Within DFT-r2SCAN, rhombohedral Ga2O3 (space group #167) (corundum phase, under uniaxial tensile stress in the [10-10] direction) is found to have a smallest gallium–oxygen separation at maximum stress between atoms that were neighbours at zero strain of 1.88 Å and a d_max(Ga–O) at peak stress over pairs that are neighbors at zero strain of 2.39 Å.